Ti2AlSn (space group P4/mmm), neutral vacancy on the Al sublattice (VAl), supercell size: 32 atoms, reference: pure elements | r²SCAN+rVV10 | formation energy: 1.95 eV
Cr4Hf2Ge5 (space group Ibam), neutral vacancy on the Hf sublattice (VHf), supercell size: 44 atoms, reference: pure elements | MACE-MPA-0 (machine-learned potential) | formation energy: 2.32 eV